Simulation summary

Calculations on a two-dimensional structure of Re1 Se4 W1 with optB88-vdW yield a formation energy of -0.23 eV/atom.

With r²SCAN, we obtain for the (110) surface of La2InGe (Amm2) (9.4 Å film) a work function of 3.25 eV.

With GGA-PBEsol, we obtain for a neutral Cu-on-Co antisite in CoNi3Cu4 (P4mm) (32-atom cell) a density of states within about 0.4 eV of the Fermi level of 0.869 states/eV per atom, a spin polarisation near the Fermi level of -47.32 %, a net spin moment of the cell of 9.813 μB and a largest spin moment on one atom of 1.701 μB.

Calculations on the Si$_\text{C}$ defect in Au1 C1 Zr2 (#194) (substitution level 1/8) with PET-OMAD-S (machine-learned potential) yield a substitution energy of 2.16 eV.

With LDA, we obtain for Ag9 Cu1 (#123) (remark: doubtful: it includes the strain energy of another functional's geometry) a formation energy of 0.04 eV/atom.

Calculations on Al1 As3 Ga4 N2(11$\bar{2}$0) (#160) (slab thickness = 5.5 Å) with GGA-PBEsol yield a surface energy of 0.49 J/m2.

Calculations on B1 Cu1 Sc1(100) (#63) (slab thickness = 5.1 Å) with LDA (remark: doubtful: it includes the strain energy of another functional's geometry) yield a surface energy of 2.51 J/m2.

Calculations on the neutral V$_\text{Ti}$ defect in Ge3 Ta2 Ti3 (#193) (32-atom supercell) with HSE06 yield a density of states within about 0.4 eV of the Fermi level of 0.413 states/eV per atom.

With GGA-PBEsol, we obtain for Co3 Fe3 Ni1 (#42) a density of states within about 0.4 eV of the Fermi level of 1.041 states/eV per atom, a spin polarisation near the Fermi level of -56.90 % and a largest spin moment on one atom of 2.581 μB.

Calculations on the neutral V$_\text{Ta}$ defect (next to 4 Ru and 4 Ta) in Ru1 Ta3 (#225) (32-atom simulation cell, Ru-rich chemical potentials) with PET-OMAD-S (machine-learned potential) yield a formation energy of 3.49 eV.

Calculations on Al1 B1 Cu2 S4(100) (#82) (slab thickness = 12.7 Å) with r²SCAN (remark: doubtful: the cells may differ in a second way, such as a distortion that only some of them made, so their differences needn't come from the stated change) yield an ionization potential of 5.96 eV.

With rVV10, we obtain for the neutral V$_\text{I}$ defect (site 3 of 4) in I4 Te1 (#2) (30-atom simulation cell, I-rich chemical potentials) a formation energy of 1.60 eV.

With PET-OMat-S (machine-learned potential), we obtain for Hf1 Ru1 S1 Zr5 (#1) a transverse speed of sound in a polycrystal of 2.394 km/s and an elastic Debye temperature of 289.1 K.

Calculations on the Si$_\text{W}$ defect in MoPt2-type WPt$_{2}$ (substitution level 1/9) with GGA-PBEsol yield a substitution energy of 0.46 eV.

Calculations on a two-dimensional structure of Nb1 Te6 Ti2 (#12) (N = 2 layers) with r2SCAN+D3(BJ) yield a cleavage energy of 0.41 J/m2.

Calculations on a neutral vanadium antisite on the palladium site (site 4 of 5) in Al1 Pd14 V1 (#123) (32-atom cell, chemical potentials of the pure elements) with GGA-PBEsol yield a formation energy of -0.54 eV.

With PBEsol+DMFT, we obtain for Ba2 Mn1 S6 Sr1 (#225) a calculated band gap of 0.00 eV.

With PET-MAD-S 1.6 (machine-learned potential), we obtain for Nb1 Si1 Ta1 (#69) a volume of 16.2 Å³/atom.

Calculations on the (101) surface of Ti4SiBi2 (I4/mcm) (4.4 Å film) with GGA-PBEsol yield a density of states within about 0.2 eV of the Fermi level of 1.472 states/eV per atom.

With GGA-PBEsol, we obtain for Fe3CoPtNi5 (Pm) a magnetic moment of 1.32 μB/atom.

Calculations on Hg substituting for Cd (site 4 of 4) in Cd4Zn3Te7 (Imm2) (1 in 8) with LDA yield a calculated widest gap near the Fermi level of 0.530 eV and a calculated gap between filled and empty levels of 0.530 eV.

With HSE06, we obtain for Cl4 Cr1 Cs2 I2 In1 (#139) a density of 3.794 g/cm³, a mean distance to the nearest neighbour of 2.827 Å, a lattice constant a of 7.755 Å, a lattice constant c of 12.06 Å, a mean distance from Cl to its nearest neighbour of 2.365 Å and a mean distance from I to its nearest neighbour of 2.778 Å.

Calculations on the neutral V$_\text{Ni}$ defect in Mn1 Ni2 Zn1 (#225) (32-atom cell, chemical potentials of the pure elements) with SOGGA (remark: doubtful: it includes the strain energy of another functional's geometry) yield a formation energy of 1.35 eV.

Calculations on the Si$_\text{N}$ defect (site 1 of 4) in Al3 In1 N4 (#4) (substitution level 1/16) with r2SCAN+D3(BJ) (remark: doubtful: it includes the strain energy of another functional's geometry) yield a substitution energy of 7.21 eV.

With GGA-PBEsol, we obtain for the neutral V$_\text{Pt}$ defect in Ga1 Pt2 Ti3 (#123) (24-atom supercell) a density of states within about 0.4 eV of the Fermi level of 0.980 states/eV per atom.

Calculations on RhCu5Al6 (Cmmm) with PET-OMat-S (machine-learned potential) yield a bulk modulus of 129 GPa.

With r²SCAN, we obtain for the O$_\text{C}$ defect (site 2 of 2) in C1 Mo2 (#162) (substitution level 1/9) a lattice constant a of 5.220 Å, a lattice constant c of 4.756 Å, a mean distance from the doped site to its 6 nearest neighbours of 2.156 Å and a change in volume per atom of 0.228 %.

Calculations on the S$_\text{O}$ defect (next to 1 Hf and 2 Sn) in Ge1 Hf1 O8 Sn2 (#115) (substitution level 1/16) with r²SCAN yield a lattice constant a of 3.892 Å, a lattice constant c of 10.97 Å, a mean distance from the doped site to its 3 nearest neighbours of 2.397 Å and a change in volume per atom of 6.898 %.

Calculations on the (110) surface of Ba2AuP (Fm-3m) (8.3 Å film) with r2SCAN+D3(BJ)-ATM+SOC yield a calculated smallest direct gap of 0.524 eV.

With r²SCAN, we obtain for Bi1 Ga2 Sn2(101) (#139) (slab thickness = 7.5 Å) (remark: doubtful) a density of states within about 0.2 eV of the Fermi level of 0.390 states/eV per atom.

With HSE06, we obtain for L21 TiRu$_{2}$Ge a calculated band gap of 0.69 eV.

With AM05, we obtain for H4 Lu1 O4 Sc3 Se4 (#8) (remark: doubtful: it includes the strain energy of another functional's geometry) a formation energy of -1.91 eV/atom.